We ran r2SCAN-D4//ωB97X-D3(BJ) on an intermediate of the gas-phase ligand exchange Ir(EtCp)(chd) + AlCl3 → Ir(chd)Cl + Al(EtCp)Cl2 (singlet, with both the old and the new bonds; chd: 1,3-cyclohexadiene) (remark: not checked against measurements) and found that its enthalpy at 298 K relative to the separated reactants is -15.4 kJ/mol.

When Nb on Al's site paired with one Al vacancy in Al3Nb [I4/mmm] (Al3Ti-type structure) is calculated with DFT (r2SCAN) (remark: not checked against measurements; uses lower magnetic states in which it wasn't relaxed), the binding energy (positive if they attract) (Al vacancy and Nb on Al's site) is 0.39 eV.

We ran DFT (r2SCAN) on an O atom (bonded to 2 In and 1 Ga; 2.90 Å from the defect) at interstitial H (charge -1; as H on metal; nearest metals Ga at 1.5 Å, Ga at 2.5 Å, Zn at 2.8 Å, Ga at 3.3 Å and Ga at 3.4 Å) in amorphous InGaZnO4 of low density (5.53 g/cm³) (remark: not checked against measurements; a learned potential made the glass; usually not the lowest form at this charge; includes a lasting rearrangement of the glass; without the cell's charged background, about 0.2 eV higher per unit of positive charge; with the core hole its sign may differ) and found that its initial-state O 1s binding-energy shift (relative to its element's mean in the defect-free film) is -0.11 eV and its initial-state O 1s binding-energy shift (relative to the same atom without the defect) is -0.04 eV.

When the isolated neutral Ba–Pt diatomic system (lowest state identified, spin-unrestricted SCF) is calculated with scalar-relativistic r2SCAN, the expectation value of S² (0.4 Å apart) is 6.01, the expectation value of S² (0.45 Å apart) is 6.01, the expectation value of S² (0.5 Å apart) is 2.01, the expectation value of S² (0.6 Å apart) is 6.01, the expectation value of S² (0.7 Å apart) is 2.01 and the expectation value of S² (0.8 Å apart) is 6.01.

We ran RPBE//r2SCAN+rVV10 on initially unpassivated copper (111) surface with oxygen adsorbed to an areal density of 6.1 atoms/nm² (cell area 0.66 nm²) (remark: r2SCAN+rVV10 missed its lab check on level shifts) and found that its work function is 6.08 eV and its change in work function from the unmodified surface is 1.41 eV.

When an O atom (bonded to 4 In at 2.06 to 2.44 Å) in a-InGaZnO (In:Ga:Zn = 5:1:6) (non-defective cell, melt-quench realization 2) is calculated with r2SCAN with semicore states (remark: such values missed their lab check; a learned potential made the glass), the quadrupole coupling C_Q of ¹⁷O is -1.29 MHz.

We ran harmonic transition-state theory on optB88-vdW//rev-vdW-DF2 on MoO(NH3)Cl2* → MoO(NH3)Cl* + Cl* on the Mo/N-terminated β-Mo2N(001) surface (remark: the same calculation in rev-vdW-DF2 missed its lab check on barriers) and found that its log10 of the forward rate constant in s⁻¹ (200 °C) is 12.7, its log10 of the forward rate constant in s⁻¹ (300 °C) is 12.7, its log10 of the forward rate constant in s⁻¹ (400 °C) is 12.7 and its log10 of the backward rate constant in s⁻¹ (300 °C, per site at unit coverages) is 9.8.

We ran ωB97M(2) with measured sublimation enthalpies and rev-vdW-DF2's formation energy of the solid on the reaction CoCp2(g) + AlH(CH3)2(g) → CoAl(s) + 4 CH3CCH(g) + 1/2 H2(g) (remark: the same calculation in ωB97M-V missed its lab check) and found that its reaction enthalpy at 298 K is 4.77 eV.